DFT results

formula; system; method; remark; result
otherwise H-passivated Si(001)-2×1 surface with non-rebonded SB steps; reaction Si2H6(g) → SiH3* + SiH3* (dissociative adsorption) at two neighbouring atoms of a step's edge (bare Si and bare Si), A = 4.73 nm² per surface cell; r2SCAN+rVV10; its electronic state is in doubt; "zero-point correction to the activation barrier (from the adsorbed state) -0.05 eV; zero-point correction to the transition-state energy (relative to the separated reactants) -0.02 eV"
low-cristobalite SiO2(101) with 4.9 single silanol groups per square nanometre; reaction O-H* + YCp3 → O-Y(C5H5)2* + CpH (first ligand exchange), A = 1.63 nm² per surface cell; r2SCAN+rVV10; -; "zero-point correction to the activation barrier (from the adsorbed state) -0.15 eV; zero-point correction to the transition-state energy (relative to the separated reactants) -0.13 eV; zero-point correction to the adsorption energy before reaction 0.01 eV; zero-point correction to the reaction energy (from the separated reactants to the separated products) -0.05 eV"